Task: estimate the LDA result for NaTa7Sn2C6 in R3m.
Answer: formation enthalpy -0.58 eV/atom

Task: estimate the r²SCAN result for Mg2Ru4Al3 in I4/mmm.
Answer: total magnetic moment per atom 0.00 Bohr magnetons per atom

Task: estimate the DD-r2SCANH with spin-orbit coupling result for Zn2As2O7 in C2/c.
Answer: excess of the smallest direct bandgap over the fundamental bandgap at the DD-r2SCANH level 0.00 eV

Task: estimate the r²SCAN result for Ru4Ge3 in I-43d.
Answer: V/N 14.5 Å^3/atom

Q: What does r²SCAN give for K2Pt8P in Amm2?
A: The formation enthalpy is -0.29 eV/atom.

Task: estimate the r2SCAN+U result for RaMnO3 in P63/mmc.
Answer: elastic shear modulus 32 GPa and elastic modulus 86 GPa

Q: What does r2SCAN+rVV10 give for Zn15SnTe16 in I-43m?
A: The mass per unit volume is 5.61 g/cm3, the energy relative to competing phases is 45 meV/atom and the cohesive energy is 2.60 eV/atom.

Q: What does r²SCAN give for LaSnTaO6 in Pna21?
A: The total magnetic moment per atom is 0.00 Bohr magnetons per atom.